Relaxed structures from a DFT study of a Si vacancy near the interface of HfO2/SiO2 on Si(110)

They can include metastable forms and reference structures, such as a clean host or a free molecule. Learned potentials proposed many of the starting structures, and made any amorphous part.

A periodic cell (H4Hf34O130Si121, charge +2), relaxed in r2SCAN:
289
Lattice="10.8885 0 0 0 11.549 0 -0.6497 0.8591 35.8661" pbc="T T T"
Si 2.36 5.854 0.159
Si 2.511 9.869 0.232
Si 7.991 5.999 0.274
Si 1.14 7.917 0.316
Si 6.68 7.975 0.252
Si 7.864 10.042 0.335
Si 6.729 3.966 0.353
Si 6.456 0.384 0.521
Si 8.071 2.048 0.513
Si 2.547 2.146 0.464
Si 1.063 3.947 0.537
Si 1.199 0.231 0.554
Si 3.886 5.965 2.083
Si 5.264 7.91 2.169
Si 3.847 9.807 2.221
Si 5.316 4.072 2.278
Si 9.306 5.983 2.287
Si 10.687 7.924 2.298
Si 9.282 9.861 2.281
Si 5.136 0.213 2.402
Si 9.408 2.097 2.418
Si 3.89 2.189 2.384
Si 10.74 0.164 2.457
Si 10.661 4.056 2.457
Si 2.555 5.986 4.117
Si 6.617 4.069 4.238
Si 7.939 6.008 4.21
Si 1.153 7.894 4.225
Si 6.566 7.909 4.157
Si 2.543 9.788 4.205
Si 7.94 9.826 4.226
Si 1.22 0.188 4.314
Si 6.574 0.209 4.256
Si 7.949 2.119 4.252
Si 2.507 2.165 4.282
Si 1.17 4.094 4.323
Si 5.226 4.055 6.132
Si 3.859 5.963 6.115
Si 9.343 6.012 6.147
Si 5.225 7.873 6.082
Si 9.322 9.813 6.147
Si 5.211 0.227 6.173
Si 10.694 0.184 6.167
Si 9.349 2.127 6.158
Si 3.811 2.17 6.241
Si 10.669 4.086 6.233
Si 10.726 7.917 6.181
Si 3.904 9.824 6.153
Si 7.797 5.963 7.88
Si 1.19 0.214 8.039
Si 6.55 7.913 8.046
Si 7.967 2.11 8.066
Si 6.567 4.005 8.102
Si 2.535 5.977 8.098
Si 1.238 7.931 8.082
Si 7.981 9.773 8.092
Si 2.577 9.855 8.1
Si 6.599 11.712 8.081
Si 2.388 2.248 8.178
Si 0.932 4.231 8.283
Si -0.176 11.501 9.888
Si 9.133 1.649 10.04
Si 3.823 2.16 10.042
Si 5.252 4.025 10.036
Si -0.007 7.673 10.048
Si 5.24 7.887 9.981
Si 9.351 9.555 10.014
Si 5.24 11.777 9.991
Si 3.892 5.951 10.062
Si 3.908 9.843 10.071
Si 10.479 5.264 10.28
Si 8.333 5.794 11.486
Si 6.861 7.737 11.666
Si 2.233 2.292 11.795
Si 6.873 3.996 11.758
Si 6.681 11.707 11.84
Si 1.109 11.773 11.78
Si 1.337 7.947 11.946
Si 8.073 9.747 11.979
Si 2.581 9.926 12.041
Si 8.115 2.054 12.06
Si 0.941 4.275 12.112
Si 2.613 6.007 12.072
Si 3.76 2.436 13.533
Si 5.414 4.119 13.515
Si 5.144 0.531 13.598
Si 5.557 7.975 13.614
Si 9.259 5.997 13.657
Si 4.25 9.932 13.747
Si -0.128 11.732 13.732
Si 4.167 6.05 13.846
Si -0.054 7.766 13.797
Si 9.537 9.687 13.903
Si 9.247 1.915 14.183
Si 10.433 4.044 14.165
O 1.256 0.381 14.648
H 8.105 6.268 14.56
H 5.848 0.937 14.823
O 6.539 8.338 14.857
O 3.278 2.85 15.077
O 5.668 3.905 15.165
O 0.822 7.688 15.207
O 3.617 5.517 15.325
O 8.245 1.524 15.431
O 8.846 9.355 15.36
O 4.074 9.612 15.356
O 0.265 4.292 15.632
Si 4.155 4.034 15.856
Si 7.326 9.255 15.938
O 6.866 10.82 15.995
O 0.531 10.101 16.248
Si 1.322 11.51 16.205
Si 7.614 0.581 16.64
Si 0.98 8.577 16.553
O 2.806 11.313 16.784
Si 3.542 9.868 16.858
O 0.556 1.054 17.047
O 2.5 8.64 17.102
Si -0.128 4.511 17.189
O 9.395 5.38 17.323
O 7.146 8.531 17.339
O 4.089 3.884 17.428
O 6.519 1.392 17.528
O 8.788 11.613 17.621
O 0.017 8.062 17.705
O 10.439 3.129 17.949
O 1.054 5.263 17.991
O 4.563 9.924 18.102
Si 0.498 1.911 18.397
O 7.051 5.914 18.602
Si 8.639 5.773 18.685
O 1.951 2.315 18.995
Si 6.512 1.803 19.117
O 8.997 7.351 19.116
Hf 6.848 7.946 19.196
O 7.303 3.176 19.316
Si 10.497 8.01 19.252
Hf 3.665 3.716 19.366
Hf 9.125 11.135 19.51
O -0.113 1.028 19.642
Si 1.247 5.532 19.608
O 4.773 7.908 19.659
Si 4.237 9.488 19.662
O 5.007 2.053 19.755
O 2.833 5.567 19.825
O 7.728 9.626 19.878
O 7.27 0.618 19.969
O 0.583 6.97 20.002
O 10.393 9.453 19.976
O 8.999 5.001 20.062
O 2.738 9.817 20.109
O 0.569 4.34 20.457
O 5.032 4.796 20.49
Hf 7.004 4.555 20.72
O 5.246 10.123 20.748
O 6.721 6.733 20.995
Hf 1.611 1.478 21.083
O 3.004 2.97 21.138
Hf 4.497 6.651 21.431
O 9.039 11.299 21.535
Hf 6.92 10.774 21.626
O 3.179 12.041 21.788
Hf 10.099 4.663 21.917
Hf 4.593 2.113 22.001
O 6.396 3.067 22.048
O 3.089 7.973 22.004
O 0.727 11.211 21.989
O 9.554 7.453 22.079
Hf 2.494 10.006 22.137
Hf 10.003 9.441 22.241
O 8.081 5.035 22.515
O 7.801 9.215 22.597
O 5.659 12.014 22.63
O 9.448 2.882 22.681
O 1.019 2.176 22.831
O 3.406 5.58 22.791
Hf 7.747 7.131 22.812
O 0.954 8.791 22.946
O 0.53 5.549 22.974
O 5.613 7.407 23.092
Hf 10.14 0.889 23.24
Hf 1.783 6.985 23.452
O 3.757 2.897 23.728
Hf 7.579 2.917 23.749
O 3.789 10.024 23.751
O 8.229 0.982 23.881
O 9.794 10.498 23.898
O 5.984 4.692 24.437
Hf 4.017 4.844 24.537
Hf 4.886 8.497 24.621
O 6.293 10.13 24.624
Hf 4.972 11.682 24.584
Hf 1.906 2.303 24.75
O 6.047 1.884 24.792
O 8.341 6.744 24.751
O 3.337 7.125 24.826
O 0.182 1.159 25.016
O 3.129 0.773 25.259
O 2.078 4.286 25.27
O 0.682 6.814 25.356
Hf 8.28 10.54 25.416
O 7.962 3.526 25.644
Hf 7.153 5.453 26.012
O 5.863 7.088 25.994
O 9.731 9.234 26.016
Hf 9.799 7.351 26.124
O 8.862 12.039 26.489
O 3.889 5.421 26.649
O 4.513 9.243 26.595
O 5.275 11.813 26.641
Hf 6.451 2.347 26.741
Hf 1.743 5.684 26.805
O 1.594 2.054 26.887
O 7.373 9.82 27.075
Hf -0.114 12.072 27.055
O 4.4 2.568 27.182
O 8.577 6.148 27.333
Hf 3.25 0.799 27.409
O 6.229 4.282 27.397
O 1.731 10.844 27.378
Hf 4.457 7.344 27.458
O 0.134 4.672 27.57
O 2.445 7.556 27.604
Hf 5.73 10.208 27.92
O -0.124 7.414 27.991
Hf 1.115 9.048 28.262
Hf 4.393 4.183 28.412
O 6.801 1.663 28.534
O -0.433 1.754 28.498
O 2.453 4.564 28.476
O -0.512 10.454 28.48
Hf 1.032 3.051 28.694
O 5.34 8.51 28.945
Hf 9.765 5.678 28.976
O 4.898 6.062 29.029
O 4.29 11.438 29.017
O 2.628 1.838 29.264
O 8.244 4.633 29.737
O 8.023 11.303 29.657
Si 9.487 10.637 29.83
Si 7.297 1.169 29.976
O 0.186 4.335 30.141
O 1.724 8.98 30.081
O 4.673 3.295 30.314
O 9.175 9.17 30.333
Hf 4.094 1.14 30.582
O 8.333 2.197 30.647
Hf 5.341 7.222 30.631
O 9.746 6.74 30.66
O 6.019 0.92 30.93
O -0.492 11.465 30.88
Si 8.158 3.751 31.079
O 7.21 7.516 31.051
Si 8.768 7.891 31.199
O 3.978 8.402 31.391
Si 2.384 8.493 31.49
O 0.411 2.305 31.663
Si 0.036 3.891 31.707
Si 5.176 4.054 31.704
O 4.803 5.598 31.716
O 6.772 3.906 31.895
O 1.78 7.042 31.904
Si -0.245 0.887 32.125
O 9.376 4.086 32.126
O 3.26 11.787 32.127
O 1.083 4.654 32.681
O 1.974 9.502 32.682
O 4.402 3.116 32.818
O 8.973 8.329 32.755
O 9.254 1.104 32.931
Si 2.25 11.027 33.128
O 0.82 11.773 33.139
Si 1.277 6.195 33.165
O -0.176 6.637 33.704
Si 9.56 7.681 34.079
Si 4.319 3.07 34.433
Si 8.926 1.161 34.492
O 2.263 6.404 34.475
O 2.728 10.946 34.704
O 8.093 2.497 34.916
O 2.779 3.083 34.938
O 8.41 6.877 34.9
H 5.117 8.792 34.938
O 8.151 11.339 34.916
O 4.992 1.701 35.013
O 5.077 4.415 34.97
O 10.203 8.842 35.022
O -0.562 1.289 35.258
H -0.559 4.622 35.29

A periodic cell (H4Hf34O130Si121, charge -4), relaxed in r2SCAN:
289
Lattice="10.8885 0 0 0 11.549 0 -0.6497 0.8591 35.8661" pbc="T T T"
Si 2.395 5.868 0.195
Si 8.017 6.011 0.307
Si 1.167 7.923 0.345
Si 6.71 7.989 0.294
Si 2.533 9.882 0.27
Si 6.751 3.977 0.379
Si 7.905 10.054 0.373
Si 6.49 0.393 0.543
Si 2.584 2.149 0.501
Si 1.22 0.245 0.583
Si 8.095 2.065 0.554
Si 1.101 3.954 0.559
Si 3.919 5.971 2.107
Si 5.298 7.919 2.211
Si 3.877 9.809 2.241
Si 5.35 4.076 2.305
Si 9.329 5.983 2.301
Si 10.719 7.921 2.314
Si 9.32 9.864 2.305
Si 5.179 0.213 2.424
Si 3.927 2.186 2.408
Si 10.765 0.177 2.479
Si 9.426 2.104 2.453
Si 10.694 4.06 2.472
Si 2.595 5.983 4.15
Si 7.999 6.001 4.245
Si 1.188 7.888 4.243
Si 6.612 7.898 4.191
Si 2.576 9.784 4.232
Si 1.254 0.182 4.336
Si 6.618 0.198 4.288
Si 7.982 2.12 4.302
Si 2.548 2.161 4.31
Si 1.205 4.085 4.339
Si 6.651 4.072 4.268
Si 7.983 9.819 4.252
Si 3.924 5.973 6.133
Si 5.246 0.21 6.207
Si 10.725 0.197 6.193
Si 9.365 2.134 6.225
Si 5.295 4.055 6.195
Si 9.349 5.974 6.174
Si 5.327 7.86 6.16
Si 10.744 7.878 6.192
Si 3.955 9.792 6.168
Si 9.367 9.804 6.179
Si 3.875 2.165 6.252
Si 10.729 4.078 6.253
Si 1.218 0.224 8.079
Si 6.707 4.027 8.095
Si 2.544 5.935 8.078
Si 6.727 7.764 8.069
Si 1.245 7.907 8.106
Si 2.58 9.84 8.086
Si 7.981 9.757 8.103
Si 6.645 11.726 8.092
Si 8.039 2.078 8.186
Si 2.431 2.259 8.153
Si 8.21 5.859 8.225
Si 0.949 4.2 8.335
Si 5.298 7.84 9.942
Si 10.624 11.724 9.868
Si 3.86 2.167 10.03
Si 9.567 2.287 9.987
Si 5.337 4.018 10.022
Si 10.023 5.38 9.996
Si 3.923 5.915 10.036
Si -0.144 7.71 9.995
Si 9.406 9.709 9.986
Si 3.956 9.805 10.024
Si 5.257 11.764 9.994
Si 8.318 5.835 11.664
Si 6.845 7.735 11.7
Si 1.138 11.76 11.693
Si 2.236 2.299 11.78
Si 6.909 3.97 11.821
Si 8.18 2.002 11.896
Si 1.29 7.876 11.854
Si 8.034 9.768 11.914
Si 2.541 9.858 11.941
Si 6.683 11.756 11.871
Si 0.822 4.232 11.97
Si 2.552 5.927 12.002
Si 3.743 2.392 13.537
Si 5.391 4.072 13.526
Si 5.099 0.463 13.578
Si 5.482 7.955 13.582
Si -0.098 11.686 13.649
Si -0.052 7.752 13.742
Si 4.16 9.887 13.671
Si 9.316 5.949 13.781
Si 4.11 5.997 13.782
Si 9.518 9.661 13.793
Si 9.289 1.901 14.031
Si 10.539 3.99 14.136
O 1.267 11.781 14.641
H 8.293 6.23 14.833
H 5.737 0.758 14.875
O 6.433 8.325 14.879
O 3.245 2.801 15.103
O 5.617 3.901 15.209
O 0.835 7.803 15.175
O 8.312 1.447 15.331
O 3.548 5.495 15.297
O 8.828 9.321 15.28
O 3.926 9.584 15.302
O 0.316 4.183 15.688
Si 4.089 4.024 15.84
Si 7.328 9.206 15.876
O 6.894 10.768 16.056
Si 1.307 11.498 16.21
O 0.457 10.14 16.45
Si 7.694 0.559 16.545
Si 0.941 8.598 16.559
Si 3.499 9.837 16.813
O 2.778 11.292 16.839
O 0.619 1.148 16.99
O 2.451 8.633 17.149
Si -0.073 4.456 17.21
O 7.203 8.446 17.291
O 6.643 1.426 17.441
O 4.008 3.906 17.438
O 9.457 5.338 17.374
O 8.86 11.61 17.575
O -0.002 7.971 17.69
O 1.109 5.204 18.037
O 4.572 9.846 18.031
O 10.463 3.123 18.062
Si 0.535 1.887 18.395
O 7.089 5.845 18.607
Si 8.675 5.711 18.712
Si 6.56 1.767 19.029
O 1.979 2.285 19.037
Hf 6.871 7.891 19.116
O 9.013 7.289 19.156
Si 10.518 7.951 19.239
O 7.37 3.113 19.357
Hf 3.745 3.583 19.375
Hf 9.164 11.099 19.436
O -0.052 0.95 19.613
O 5.04 1.996 19.568
Si 1.307 5.492 19.637
O 4.773 7.824 19.59
Si 4.23 9.404 19.573
O 7.775 9.569 19.774
O 7.305 0.553 19.869
O 2.884 5.538 19.905
O 0.611 6.929 20.011
O 10.421 9.395 19.97
O 2.737 9.736 20.042
O 9.018 4.959 20.109
O 0.615 4.325 20.52
O 5.071 4.753 20.463
Hf 7.013 4.48 20.741
O 5.249 10.028 20.657
O 6.71 6.677 20.989
Hf 1.675 1.455 21.067
O 3.085 2.885 21.201
Hf 4.457 6.578 21.343
Hf 6.926 10.706 21.49
O 9.05 11.265 21.493
O 3.199 11.938 21.701
Hf 10.114 4.656 21.933
O 3.065 7.938 21.952
O 0.729 11.179 21.989
O 6.389 3.039 22.088
O 9.556 7.393 22.084
Hf 2.487 9.969 22.058
Hf 9.981 9.402 22.195
Hf 4.577 2.017 22.31
O 7.807 9.163 22.512
O 8.087 4.989 22.56
O 5.813 11.909 22.565
O 9.481 2.838 22.658
O 3.376 5.601 22.789
Hf 7.718 7.102 22.768
O 1.061 2.113 22.858
O 0.937 8.771 22.911
O 0.523 5.538 23.028
O 5.591 7.406 23.069
Hf 10.18 0.848 23.215
Hf 1.788 6.995 23.424
Hf 7.606 2.869 23.726
O 3.759 9.989 23.712
O 3.648 3.069 23.861
O 9.773 10.457 23.869
O 8.289 0.97 23.954
O 5.918 4.777 24.458
Hf 4.859 11.666 24.485
Hf 3.961 4.943 24.576
Hf 4.932 8.522 24.582
O 6.323 10.086 24.589
O 5.99 1.911 24.691
O 8.305 6.776 24.749
Hf 1.886 2.352 24.77
O 3.31 7.166 24.825
O 0.16 1.144 25.029
O 3.062 0.796 25.313
O 1.99 4.359 25.341
O 0.64 6.866 25.373
Hf 8.256 10.59 25.364
O 7.897 3.539 25.629
Hf 7.116 5.472 25.985
O 5.837 7.125 26.013
O 9.711 9.282 26.035
Hf 9.753 7.397 26.107
O 8.833 12.055 26.513
O 4.484 9.296 26.578
O 5.245 11.892 26.616
Hf 6.337 2.369 26.669
O 3.823 5.493 26.697
Hf 1.673 5.737 26.831
O 1.54 2.089 26.918
O 7.351 9.867 27.054
Hf -0.158 12.1 27.055
O 4.314 2.624 27.186
O 8.538 6.188 27.331
Hf 3.211 0.831 27.403
O 6.158 4.319 27.365
Hf 4.423 7.409 27.45
O 1.692 10.87 27.401
O 0.077 4.694 27.589
O 2.413 7.628 27.617
Hf 5.704 10.265 27.867
O -0.147 7.427 27.985
Hf 1.071 9.081 28.264
Hf 4.347 4.244 28.412
O -0.478 1.78 28.515
O 6.778 1.77 28.485
O 2.401 4.602 28.512
O 10.332 10.474 28.492
Hf 0.988 3.074 28.712
O 5.33 8.568 28.939
Hf 9.72 5.723 28.968
O 4.873 6.118 29.028
O 4.27 11.485 29.011
O 2.577 1.865 29.296
O 7.987 11.387 29.599
O 8.19 4.703 29.752
Si 9.426 10.688 29.822
Si 7.265 1.253 29.92
O 0.131 4.385 30.142
O 1.662 9.005 30.09
O 4.633 3.347 30.316
O 9.049 9.24 30.339
Hf 4.062 1.18 30.582
O 8.301 2.261 30.623
O 9.707 6.82 30.632
Hf 5.312 7.269 30.626
O 5.998 0.99 30.884
O -0.554 11.503 30.879
Si 8.121 3.806 31.084
O 7.172 7.543 31.097
Si 8.728 7.945 31.22
O 3.936 8.443 31.363
Si 2.341 8.515 31.492
O 0.365 2.344 31.628
Si 0.002 3.932 31.706
Si 5.137 4.09 31.718
O 4.772 5.64 31.707
O 6.737 3.95 31.896
O 1.763 7.057 31.898
Si -0.277 0.924 32.123
O 9.342 4.133 32.126
O 3.261 11.787 32.114
O 1.073 4.675 32.66
O 1.946 9.528 32.677
O 4.387 3.139 32.825
O 8.981 8.382 32.759
O 9.241 1.148 32.944
Si 2.243 11.05 33.137
O 0.823 11.811 33.084
Si 1.26 6.215 33.178
O -0.214 6.644 33.643
Si 9.562 7.709 34.092
Si 8.956 1.181 34.531
Si 4.346 3.08 34.462
O 2.247 6.432 34.462
O 2.715 10.974 34.694
O 8.134 2.519 34.944
O 2.804 3.081 34.944
O 8.399 6.913 34.878
O 8.187 11.352 34.926
O 5.039 1.71 35
O 5.114 4.429 34.957
H 5.171 8.819 34.956
O -0.632 8.851 35.002
O -0.497 1.292 35.223
H -0.474 4.638 35.268

A periodic cell (H4Hf34O130Si121, charge -3, net moment 1 μB), relaxed in r2SCAN:
289
Lattice="10.8885 0 0 0 11.549 0 -0.6497 0.8591 35.8661" pbc="T T T"
Si 2.396 5.863 0.196
Si 8.018 6.006 0.311
Si 1.172 7.919 0.341
Si 6.713 7.984 0.294
Si 2.538 9.878 0.267
Si 6.755 3.971 0.382
Si 7.91 10.049 0.368
Si 6.494 0.389 0.538
Si 2.584 2.147 0.497
Si 8.101 2.06 0.542
Si 1.222 0.241 0.58
Si 1.1 3.952 0.566
Si 3.921 5.966 2.11
Si 5.302 7.913 2.212
Si 3.882 9.804 2.241
Si 5.351 4.073 2.308
Si 9.325 5.985 2.311
Si 10.729 7.914 2.317
Si 9.331 9.857 2.301
Si 5.18 0.209 2.417
Si 9.428 2.103 2.443
Si 3.928 2.184 2.405
Si 10.767 0.178 2.48
Si 10.692 4.061 2.481
Si 2.612 5.968 4.165
Si 1.2 7.88 4.249
Si 6.596 7.91 4.206
Si 2.57 9.791 4.225
Si 7.991 9.812 4.245
Si 1.258 0.181 4.335
Si 6.627 0.188 4.272
Si 7.977 2.122 4.285
Si 2.552 2.16 4.309
Si 1.205 4.085 4.348
Si 6.651 4.069 4.271
Si 7.993 6.004 4.256
Si 5.247 7.908 6.149
Si 5.271 0.199 6.19
Si 10.729 0.196 6.185
Si 3.922 2.134 6.221
Si 9.364 2.111 6.196
Si 5.356 4.014 6.24
Si 3.955 5.95 6.155
Si 9.363 5.974 6.178
Si 10.741 7.888 6.186
Si 3.875 9.849 6.199
Si 9.359 9.81 6.18
Si 10.729 4.053 6.269
Si 6.618 7.84 8.048
Si 6.676 0.196 8.078
Si 2.509 2.144 8.12
Si 8.01 5.931 8.1
Si 2.577 5.962 8.091
Si 1.238 7.93 8.101
Si 7.963 9.767 8.1
Si 2.461 9.937 8.135
Si 0.984 0.322 8.216
Si 6.806 3.894 8.157
Si 1.166 4.084 8.235
Si 8.283 1.94 8.281
Si 10.086 0.707 9.945
Si 9.488 5.988 9.926
Si 3.889 2.112 10.041
Si 5.373 3.96 10.033
Si 3.957 5.888 10.032
Si 5.228 7.872 9.951
Si -0.159 7.984 9.984
Si 3.897 9.846 10.023
Si 9.363 9.956 9.991
Si 5.303 11.744 10
Si 10.567 3.911 10.075
Si 0.904 0.299 11.62
Si 8.425 1.872 11.812
Si 7.018 3.844 11.763
Si 8.097 5.926 11.776
Si 6.703 7.815 11.765
Si 2.322 2.175 11.853
Si 1.273 7.88 11.853
Si 8.013 9.762 11.918
Si 2.412 9.937 11.879
Si 6.744 11.762 11.87
Si 2.575 5.923 11.985
Si 1.005 4.102 12.058
Si 5.477 3.989 13.493
Si 5.163 0.393 13.573
Si 3.84 2.296 13.57
Si 5.349 7.989 13.628
Si 4.024 9.918 13.645
Si -0.068 7.765 13.746
Si -0.122 11.693 13.693
Si 4.15 5.936 13.761
Si 9.295 5.967 13.785
Si 9.486 9.663 13.798
Si 9.233 1.862 14.079
Si 10.47 3.959 14.115
O 1.271 11.737 14.65
H 5.774 0.593 14.894
H 8.32 6.214 14.89
O 6.298 8.393 14.916
O 3.333 2.717 15.128
O 5.694 3.856 15.182
O 0.824 7.798 15.173
O 3.598 5.403 15.262
O 8.758 9.292 15.257
O 3.794 9.687 15.289
O 8.254 1.462 15.391
O 0.277 4.197 15.646
Si 4.173 3.957 15.831
Si 7.276 9.203 15.896
O 6.877 10.758 16.147
Si 1.273 11.488 16.229
O 0.42 10.128 16.462
Si 7.655 0.567 16.606
Si 0.922 8.589 16.563
Si 3.453 9.858 16.832
O 2.713 11.3 16.933
O 0.567 1.152 16.97
Si -0.094 4.458 17.179
O 2.431 8.627 17.158
O 7.191 8.403 17.293
O 4.097 3.867 17.433
O 9.437 5.34 17.361
O 6.582 1.41 17.502
O 8.845 11.639 17.616
O -0.021 7.951 17.686
O 10.45 3.131 18.041
O 1.096 5.199 18.003
O 4.556 9.838 18.024
Si 0.522 1.894 18.378
O 7.078 5.829 18.626
Si 8.668 5.704 18.709
O 1.974 2.29 19.009
Si 6.543 1.759 19.087
Hf 6.869 7.885 19.127
O 9.003 7.281 19.161
Si 10.51 7.94 19.238
O 7.358 3.11 19.373
Hf 3.734 3.604 19.36
Hf 9.172 11.094 19.455
O -0.052 0.961 19.611
Si 1.293 5.476 19.608
O 4.771 7.821 19.597
Si 4.229 9.401 19.573
O 5.037 1.994 19.688
O 7.772 9.566 19.784
O 7.308 0.552 19.913
O 2.873 5.516 19.864
O 0.604 6.911 20
O 10.421 9.384 19.971
O 9.017 4.951 20.103
O 2.74 9.734 20.051
O 0.607 4.308 20.495
O 5.06 4.755 20.475
Hf 7.011 4.492 20.739
O 5.253 10.028 20.653
O 6.713 6.681 20.997
Hf 1.659 1.455 21.055
O 3.061 2.899 21.18
Hf 4.475 6.589 21.36
Hf 6.928 10.695 21.501
O 9.055 11.254 21.504
O 3.193 11.95 21.7
Hf 10.118 4.647 21.919
O 3.076 7.937 21.963
O 0.732 11.176 21.98
O 6.381 3.042 22.093
O 9.56 7.39 22.086
Hf 2.49 9.969 22.063
Hf 4.579 2.03 22.216
Hf 9.991 9.396 22.206
O 7.813 9.161 22.537
O 8.089 4.984 22.554
O 5.798 11.914 22.559
O 9.476 2.838 22.653
O 1.05 2.12 22.841
O 3.385 5.59 22.784
Hf 7.729 7.096 22.78
O 0.946 8.766 22.915
O 0.533 5.526 23.01
O 5.598 7.399 23.074
Hf 10.174 0.847 23.213
Hf 1.789 6.982 23.426
Hf 7.612 2.883 23.727
O 3.771 10.002 23.709
O 3.664 3.029 23.823
O 8.284 0.973 23.941
O 9.785 10.459 23.875
O 5.935 4.751 24.458
Hf 4.905 11.682 24.483
Hf 3.974 4.91 24.559
Hf 4.913 8.514 24.58
O 6.305 10.099 24.595
O 6.013 1.901 24.71
O 8.317 6.752 24.75
Hf 1.884 2.347 24.756
O 3.318 7.152 24.822
O 0.167 1.144 25.019
O 3.083 0.801 25.274
O 2.011 4.344 25.32
O 0.652 6.849 25.364
Hf 8.262 10.577 25.369
O 7.914 3.53 25.633
Hf 7.124 5.464 25.994
O 5.848 7.115 26.003
O 9.702 9.259 26.025
Hf 9.765 7.377 26.11
O 8.848 12.044 26.503
O 4.485 9.277 26.57
O 5.243 11.869 26.601
Hf 6.366 2.36 26.683
O 3.843 5.47 26.681
Hf 1.692 5.723 26.822
O 1.557 2.081 26.901
Hf -0.143 12.091 27.049
O 7.352 9.865 27.052
O 4.34 2.61 27.178
O 8.548 6.175 27.333
Hf 3.221 0.824 27.384
O 6.182 4.302 27.379
Hf 4.433 7.388 27.443
O 1.706 10.861 27.383
O 0.094 4.687 27.58
O 2.423 7.607 27.608
Hf 5.701 10.25 27.866
O -0.137 7.421 27.983
Hf 1.087 9.07 28.261
Hf 4.36 4.226 28.413
O 6.791 1.716 28.483
O -0.464 1.773 28.502
O 2.416 4.592 28.5
O 10.352 10.468 28.484
Hf 1.002 3.067 28.705
O 5.332 8.552 28.928
Hf 9.734 5.709 28.972
O 4.883 6.102 29.02
O 4.273 11.473 28.995
O 2.593 1.857 29.276
O 8.008 11.354 29.621
O 8.207 4.679 29.743
Si 9.457 10.672 29.826
Si 7.278 1.219 29.927
O 0.149 4.371 30.137
O 1.684 8.993 30.084
O 4.645 3.33 30.314
O 9.113 9.217 30.341
Hf 4.071 1.166 30.573
O 8.309 2.239 30.618
O 9.718 6.792 30.641
Hf 5.326 7.257 30.62
O 6.004 0.962 30.882
O -0.522 11.498 30.873
Si 8.134 3.785 31.078
O 7.188 7.547 31.069
Si 8.747 7.93 31.219
O 3.952 8.43 31.361
Si 2.357 8.506 31.491
O 0.385 2.334 31.627
Si 0.017 3.921 31.704
Si 5.151 4.077 31.716
O 4.791 5.628 31.698
O 6.751 3.932 31.89
O 1.774 7.051 31.902
Si -0.259 0.916 32.123
O 9.356 4.114 32.119
O 3.268 11.784 32.109
O 1.082 4.67 32.66
O 1.962 9.523 32.672
O 4.395 3.137 32.826
O 8.977 8.361 32.763
O 9.254 1.136 32.937
Si 2.255 11.044 33.137
O 0.835 11.803 33.092
Si 1.269 6.209 33.179
O -0.205 6.637 33.649
Si 9.567 7.698 34.096
Si 8.958 1.173 34.522
Si 4.348 3.078 34.462
O 2.254 6.422 34.467
O 2.727 10.966 34.695
O 8.134 2.512 34.93
O 2.805 3.08 34.943
O 8.41 6.902 34.892
O 8.188 11.345 34.919
O 5.041 1.707 34.999
O 5.113 4.427 34.963
O -0.631 8.846 35.002
H 5.168 8.814 34.961
O -0.5 1.285 35.225
H -0.484 4.637 35.283
